r²SCAN run on NiPd4Al (Cmmm), (010) surface, ending in 2 Pd over NiAl finished: Ni magnetic moment (topmost sites, within atomic spheres) = 0.97 Bohr magnetons
r²SCAN run on Magnéli phase V8O15, (011) facet, O-terminated, with O, O, 2 O and V beneath finished: V magnetic moment (topmost sites, within atomic spheres) = 0.75 Bohr magnetons
r²SCAN run on monoclinic YIrO4 (P21/c), (10-1) facet, terminated by half a layer of O, with half a layer of O and O beneath finished: Ir magnetic moment (topmost sites, within atomic spheres) = 0.51 Bohr magnetons
r²SCAN run on orthorhombic NaV3(PO4)3 (Ima2), (100) facet, terminated by half a layer of O, with half a layer of NaPO2, half a layer of O and VO2 beneath finished: V magnetic moment (topmost sites, within atomic spheres) = 1.57 Bohr magnetons
r2SCAN+U run on monoclinic manganese metavanadate (C2/c), (100) facet, O-terminated, with O, V and O beneath finished: Mn magnetic moment (topmost sites, within atomic spheres) = 4.06 Bohr magnetons
r2SCAN+rVV10 run on monoclinic Cr2TiTe4 (C2/m), (20-1) facet, Te-terminated, with Cr beneath finished: Cr magnetic moment (topmost sites, within atomic spheres) = 3.49 Bohr magnetons, Ti magnetic moment (topmost sites, within atomic spheres) = 1.10 Bohr magnetons
r²SCAN run on monoclinic Gd2Re3B6 (C2/c), (110) facet, GdB-terminated, with ReB beneath finished: Gd magnetic moment (topmost sites, within atomic spheres) = 6.98 Bohr magnetons
r²SCAN run on monoclinic FeRuO4 (P21/c), (10-1) facet, terminated by 2 O, with FeRu beneath finished: Ru magnetic moment (topmost sites, within atomic spheres) = 1.21 Bohr magnetons, Fe magnetic moment (topmost sites, within atomic spheres) = 3.52 Bohr magnetons
r²SCAN run on monoclinic sodium copper trifluoride (P21/c), (111) facet, terminated by 2 F, with F beneath finished: Cu magnetic moment (topmost sites, within atomic spheres) = 0.71 Bohr magnetons
r2SCAN+U run on tetragonal SrMnF4 (I41/a), (001) facet, terminated by 2 F, with SrMn beneath finished: Mn magnetic moment (topmost sites, within atomic spheres) = 4.08 Bohr magnetons
r²SCAN run on orthorhombic La5V3O7Se6 (Pmmn), (011) facet, OSe-terminated, with La beneath finished: V magnetic moment (topmost sites, within atomic spheres) = 1.08 Bohr magnetons
r²SCAN run on ThCr2Si2-type LaCo2P2 (I4/mmm), (001) surface, ending in half a plane of La over P finished: Co magnetic moment (topmost sites, within atomic spheres) = 0.62 Bohr magnetons
r2SCAN+U run on monoclinic SrGaMoO5 (C2/c), (110) facet, O-terminated, with Sr beneath finished: Mo magnetic moment (topmost sites, within atomic spheres) = 0.48 Bohr magnetons
r2SCAN+U run on monoclinic iron(III) niobate (C2/m), (001) facet, O-terminated, with O and FeO beneath finished: Fe magnetic moment (topmost sites, within atomic spheres) = 3.88 Bohr magnetons
r2SCAN+U run on monoclinic KMnF4·H2O (C2/c), (10-1) facet, H-terminated, with HO beneath finished: Mn magnetic moment (topmost sites, within atomic spheres) = 3.24 Bohr magnetons
r2SCAN+U run on monoclinic Ca5VO6 (C2/m), (10-1) facet, Ca5VO6-terminated, with Ca5VO6 beneath finished: V magnetic moment (topmost sites, within atomic spheres) = 2.22 Bohr magnetons
r²SCAN run on Mg2CoIr5B2 (P4/mbm), (001) surface, ending in half a plane of Mg2CoB2 over 5 Ir finished: Co magnetic moment (topmost sites, within atomic spheres) = 2.17 Bohr magnetons
r2SCAN+rVV10 run on Cs3Nb2Cl9 (P63/mmc), (10-10) surface, ending in half a plane of CsCl over 2 Cl, CsNb, Cl, 2 Cl, Cl, CsNb, 2 Cl and CsCl finished: Nb magnetic moment (topmost sites, within atomic spheres) = 0.55 Bohr magnetons
r²SCAN run on Fe2Rh4ZnGa (P4/mmm), (001) surface, ending in half a plane of FeZn over 2 Rh finished: Fe magnetic moment (topmost sites, within atomic spheres) = 3.45 Bohr magnetons, Rh magnetic moment (topmost sites, within atomic spheres) = 0.68 Bohr magnetons
r2SCAN+U run on Mn3WO6 (R-3), (01-12) surface, ending in MnO2 over Mn finished: Mn magnetic moment (topmost sites, within atomic spheres) = 3.93 Bohr magnetons
r²SCAN run on tetragonal NiPt3 (P4/mmm), (100) facet, terminated by half a layer of Pt, with NiPt beneath finished: Pt magnetic moment (topmost sites, within atomic spheres) = 0.29 Bohr magnetons, Ni magnetic moment (topmost sites, within atomic spheres) = 1.14 Bohr magnetons
r²SCAN run on orthorhombic V4O9 (Pnma), (100) facet, O-terminated, with V, O and O beneath finished: V magnetic moment (topmost sites, within atomic spheres) = 0.22 Bohr magnetons
r²SCAN run on hexagonal Mn3Ni (P63/mmc), (10-10) facet, MnNi-terminated, with 2 Mn beneath finished: Ni magnetic moment (topmost sites, within atomic spheres) = 0.59 Bohr magnetons, Mn magnetic moment (topmost sites, within atomic spheres) = 4.07 Bohr magnetons
r²SCAN run on Chinese blue (BaCuSi4O10), (001) facet, terminated by half a layer of Ba, with CuO4 beneath finished: Cu magnetic moment (topmost sites, within atomic spheres) = 0.71 Bohr magnetons